[DFT-PBEsol] tetragonal CsRb3Se2 [P-4m2]: formation energy per atom = -1.06 eV atom⁻¹
[DFT-r2SCAN] rhombohedral Ta5Nb2 [R-3m]: electron-phonon resistivity at 300 K = 19.8 micro-ohm cm
[DFT-r2SCAN] monoclinic Cs3LaSc2S6 [Cm]: mean atomic volume = 28.2 Å^3/atom
[PBEsol+SOC] monoclinic LuFCl2 [C2/c] (remark: doubtful): orientationally averaged effective hole mass (harmonic average) = 1.410 m0
[DFT-HSE06] orthorhombic TiWCoCu [Pmmm], +2% uniaxial strain along [001]: D(E) averaged from about 0.2 eV below to about 0.2 eV above E_F = 0.626 states/eV per atom, mean magnitude of the group velocity on the Fermi surface = 4.782 10⁵ m/s
[DFT-PBEsol] monoclinic RbNaZnS2 [C2/c], +1.8% shear strain between [010] and [100]: energy difference ΔE with respect to the unstrained lattice = 0.338 meV per atom, shearing stress = 0.240 GPa
[DFT-PBEsol] tetragonal ReFe4 [I4/mmm]: formation energy per atom = 0.02 eV atom⁻¹
[DFT (LDA)] tetragonal BaTa2O6 [P4/mmm], on the lattice of SrTa2O6 (remark: without LO-TO splitting): ω_max(Γ) = 957 1/cm
[DFT-PBEsol] anatase HfO2, +1% uniaxial strain along [001]: calculated band gap = 4.44 eV [experimental value: unstrained HfO2 (phase not stated): band gap = 5.5 eV]
[DFT-PBEsol] SrCo2Sn2 [I4/mmm]: formation energy per atom = -0.21 eV atom⁻¹
[vdW-DF3-opt1] tetragonal Li7O2I3 [I4/mmm]: conduction-band effective mass = 0.86 m0
[DFT (LDA)] La2AsTe [P4/mmm]: lowest optical-branch frequency at the BZ center (negative for an imaginary mode) = 64.05 1/cm
[DFT-r2SCAN] trigonal SrMgZn2Ge2 [P-3m1]: a-axis length = 4.272 Å, unit-cell parameter c = 7.894 Å, theoretical density = 5.164 g/cc, ⟨d_NN⟩ = 2.682 Å, shortest Zn–neighbor distance in the first coordination shell = 2.491 Å, largest Zn–ligand distance in the first coordination shell = 2.491 Å
[PBEsol+D3] tetragonal NaK2AgO2 [I4/mmm]: conduction-band effective mass = 0.92 m0
[DFT-PBEsol] Rh3Pd3Zn3InGa2 [Cmm2], at 2 GPa (remark: without LO-TO splitting): ω_max(Γ) = 244 1/cm
[DFT-PBEsol] ZnSiSb2 [I-42d]: B_0 = 57 GPa
[DFT-r2SCAN] NaNbTe2 [P-6m2]: a-axis length = 3.802 Å, unit-cell parameter c = 8.212 Å, theoretical density = 5.993 g/cc, ⟨d_NN⟩ = 2.916 Å
[DFT-HSE06] rhombohedral HgBe3S3Se [R3m], -2% uniaxial strain along [11-20]: calculated minimum direct band gap = 2.090 eV
[DFT-r2SCAN] monoclinic Zn8S6TeSe [Pm]: average distance from the Zn site to its 4 nearest neighbors = 2.391 Å
[DFT-r2SCAN] MgZn5Se6 [Pmm2] (remark: without LO-TO splitting): ω_max(Γ) = 305 1/cm
[DFT-r2SCAN] Mg2ZnTe3 [Cc]: lowest optical-branch frequency at the BZ center (negative for an imaginary mode) = 42.16 1/cm
[DFT-r2SCAN] orthorhombic KBa2BiO5 [Immm], -2% biaxial strain in the (010) plane: calculated band gap = 2.18 eV
[DFT-PBEsol] tetragonal AuCuAl2Se4 [I-4], +3.38% shear strain between [100] and [001]: lowest optical-branch frequency at the BZ center (negative for an imaginary mode) = 19.45 1/cm
[rVV10+SOC] trigonal Hf2NbS3Te3 [P3m1]: D(E) averaged from about 0.2 eV below to about 0.2 eV above E_F = 0.537 states/eV per atom